With r2SCAN+rVV10, we obtain for the reaction Hf(NEtMe)4 → C12H31HfN4* + H* (by C-H scission; Hf(NEtMe)4 = tetrakis(ethylmethylamido)hafnium) at a full inhibitor layer of butanethiol (bound by BuSH → C4H9S* + ½ H2; 6.1 per nm²), less one molecule per cell, on bare tungsten(110) (A = 1.48 nm² per cell) (remark: not checked against measurements; the reference layer relaxed to a lower form) a ΔE_rxn (separated reactants → adsorbed products) of 1.10 eV.
With r2SCAN+rVV10, we obtain for the reaction Ru(acac)2(CO)2 → C12H13O6Ru* + H* (by C-H scission, with the H going to the surface's N; Ru(acac)2(CO)2 = bis(acetylacetonato)dicarbonylruthenium) on bare (100) face of TiN (A = 1.78 nm² per cell) (remark: this method missed its lab check on barriers) a transition-state energy relative to the separated reactants of -2.25 eV.
With transition-state theory on rev-vdW-DF2//r2SCAN+rVV10, we obtain for the reaction C2H5S* → C2H5* + S* at a full inhibitor layer of diethyl disulfide (bound by Et2S2 → 2 C2H5S*; 2.7 per nm²) on bare copper(111) (A = 1.48 nm² per cell) (remark: r2SCAN+rVV10 missed its lab check on layers' densities and losses; with estimated vibrations) an Ea(forward, 250 °C) in the Arrhenius rate law of 1.11 eV, a common logarithm of the forward-reaction rate coefficient in s⁻¹ at 250 °C of 2.4 and a log10 of the forward turnover frequency in s⁻¹ at 250 °C, neglecting the reverse reaction of 2.4.
Calculations on the reaction O-H* + Cu(dmap)2 → O-Cu(dmap)* + Hdmap (Cu(dmap)2 = bis(1-dimethylamino-2-propoxo)copper) on methylated amorphous SiO2 (a model of SiOCH), with 2.8 Si-CH3 and 1.4 OH per nm² (1.45 nm² cell, gas at 10 Pa) with transition-state theory on r2SCAN+rVV10 (remark: not checked against measurements; one patch of a glass that a learned potential made; the slab may have a lower form) yield an Arrhenius desorption energy E_des of the gaseous product, T = 250 °C of 1.05 eV, a log10 of the pre-exponential of the product desorption step in s⁻¹ at 250 °C of 19.3 and a base-10 logarithm of the product desorption rate constant in s⁻¹ at 250 °C of 9.2.
With transition-state theory on rev-vdW-DF2//r2SCAN+rVV10, we obtain for the reaction O-H* + SiMe2(NMe2)2 → O-SiMe2(NMe2)* + HNMe2 (SiMe2(NMe2)2 = bis(dimethylamino)dimethylsilane) on native cobalt oxide, modelled as wurtzite CoO(0001) with 5.7 bridging OH/nm² (surface cell area 1.40 nm², p = 10 Pa) (remark: this method missed its lab check on sticking probabilities; a lower path may exist; includes a rearrangement of the surface; this method nearly closes the oxide's gap; with estimated vibrations) an Arrhenius activation energy at 250 °C, relative to the adsorbed state of 0.78 eV and a decadic logarithm of the rate coefficient in s⁻¹ for reaction out of the adsorbed state at 250 °C of 7.4.
Calculations on the reaction [C6H6O3P]* + HfCl4 → Cl* + [C6H6O3P]HfCl3* at a full inhibitor layer of phenylphosphonic acid (bound by PhPO3H2 + OH* → PC6H5O3* + H* + H2O; 3.3 per nm²) on amorphous HfO2 with 6.7 OH per nm² (1.19 nm² cell, gas at 10 Pa) with transition-state theory on r2SCAN+rVV10 (remark: not checked against measurements; from a constrained structure, not a true saddle; in the adsorbed product the ligand only bridges to the surface; one patch of a glass that a learned potential made; the product can fall back, so it assumes a further step that takes 1 s; the top may be a constrained point on the way into the layer; the top of the way in, as none of the reaction's own was located; with estimated vibrations) yield a log10 of the net turnover frequency in s⁻¹ at 150 °C, neglecting competing reactions of 0.7, a log10 of the net turnover frequency in s⁻¹ at 250 °C, neglecting competing reactions of -2.3 and a log10 of the net turnover frequency in s⁻¹ at 350 °C, neglecting competing reactions of -4.3.
With transition-state theory on rev-vdW-DF2//r2SCAN+rVV10, we obtain for H2 adsorbed on amorphous WO3 with 4.1 OH per nm² (a model of tungsten's native oxide), carrying the product of Mo(PhEt)2 → Mo(PhEt)* + PhEt (surface cell area 1.46 nm², p = 10 Pa) (remark: not checked against measurements; one patch of a glass that a learned potential made; the precursor's own reaction is doubtful) a log10 of the fractional coverage of physisorbed or chemisorbed intact molecules in equilibrium with the gas at 250 °C, not counting reactions of -7.8.
Calculations on the reaction Ir(acac)3 → Ir(acac)2* + acac* (Ir(acac)3 = tris(acetylacetonato)iridium) on bare ruthenium(0001) (A = 1.57 nm² per cell) with optB88-vdW//r2SCAN+rVV10 (remark: not checked against measurements) yield a ΔE_rxn (separated reactants → adsorbed products, surface annealed) of -3.40 eV.